crystal; symmetry; case; theory; remark; result
infinite-layer CuO2Sr; -; -1.5% uniaxial deformation along [001]; rMS-RPBEl; -; "density of states N(E) averaged over approximately EF ± 0.2 eV 0.180 states/eV per atom; ⟨vF⟩ 6.800 10⁵ m/s; E(ε) − E(0) 1.798 meV/atom; σ_uniaxial (tensile > 0) -2.557 GPa"
Al2In4Y3; C2/m; -; HSE06; -; density of states N(E) averaged over approximately EF ± 0.2 eV 0.289 states/eV per atom
RuSi4Zr4; C2/m; -; PBEsol; -; density of states N(E) averaged over approximately EF ± 0.2 eV 0.481 states/eV per atom
Ir2NiPb2SiTi3; Amm2; -; rev-vdW-DF2; -; density of states N(E) averaged over approximately EF ± 0.2 eV 0.728 states/eV per atom
Cr7Ga3; C2/m; +4.5% uniaxial deformation along [010]; TASK; -; "density of states N(E) averaged over approximately EF ± 0.2 eV 1.119 states/eV per atom; spin polarization near the Fermi level 36.21 %; maximum atom-resolved spin moment 3.249 μ_B"
Hf3Ti2C2N3; R3m; -; HSE06; -; density of states N(E) averaged over approximately EF ± 0.2 eV 0.206 states/eV per atom
Mo4TaW5; P4/mmm; -; r²SCAN-L; doubtful; density of states N(E) averaged over approximately EF ± 0.2 eV 0.537 states/eV per atom
Ag2GaIn6; P-3m1; cell parameters taken from Mg6Ag2Ga; r2SCAN; -; density of states N(E) averaged over approximately EF ± 0.2 eV 0.322 states/eV per atom
RuRhCo2Al4; I4/mmm; +1.5% biaxial strain in the (001) plane; optB88-vdW; -; density of states N(E) averaged over approximately EF ± 0.2 eV 0.303 states/eV per atom
Al4Co2NiRu; Pmm2; -; OFR2; -; "density of states N(E) averaged over approximately EF ± 0.2 eV 0.311 states/eV per atom; spin polarization near the Fermi level 25.23 %; maximum atom-resolved spin moment 0.331 μ_B"
C3Hf2Mo2; R3m; -; vdW-DF-C09; -; density of states N(E) averaged over approximately EF ± 0.2 eV 0.487 states/eV per atom
ordered Sn0.4Ge0.3Si0.3; Imm2; -4.5% isotropic strain within the (001) plane; MS2; -; "density of states N(E) averaged over approximately EF ± 0.2 eV 0.109 states/eV per atom; E(ε) − E(0) 40.02 meV/atom; mean biaxial stress (tension positive) -5.424 GPa"
PdPt7Sn; Imm2; -; r2SCAN; -; density of states N(E) averaged over approximately EF ± 0.2 eV 0.997 states/eV per atom
Co5IrNi4; P3m1; -; TM; -; "density of states N(E) averaged over approximately EF ± 0.2 eV 1.036 states/eV per atom; spin polarization near the Fermi level -52.57 %; maximum atom-resolved spin moment 1.838 μ_B"
K2O6TaZr; Fm-3m; -; LDA; -; "density of states N(E) averaged over approximately EF ± 0.2 eV 0.499 states/eV per atom; G_VRH 98.14 GPa; VRH Young's modulus 249.2 GPa; elastic tensor component C11 401.8 GPa; elastic tensor component C12 69.15 GPa; elastic tensor component C44 67.93 GPa"
MnRuIr4; P2/m; -; PBEsol; -; "density of states N(E) averaged over approximately EF ± 0.2 eV 0.928 states/eV per atom; spin polarization near the Fermi level 9.83 %; maximum atom-resolved spin moment 2.066 μ_B"